We ran DFT (PBEsol) on SiSn (P63/mmc) and found that its lowest q = 0 optical phonon frequency ν_opt (minus sign if imaginary) is 40.69 cm⁻¹. When α-SnO (P4/nmm) (+1.6% biaxial strain in the (100) plane, other dimensions held) is calculated with DFT-LDA, the lowest q = 0 optical phonon frequency ν_opt (minus sign if imaginary) is 110.1 cm⁻¹. When TiZrPbCaO6 (P4mm) is calculated with MACE-MPA-0 (machine-learned potential), the lowest q = 0 optical phonon frequency ν_opt (minus sign if imaginary) is 23.07 cm⁻¹. When the La-Au-Al compound LaAuAl (P63/mmc) is calculated with DFT (PBE), the lowest q = 0 optical phonon frequency ν_opt (minus sign if imaginary) is 60.22 cm⁻¹.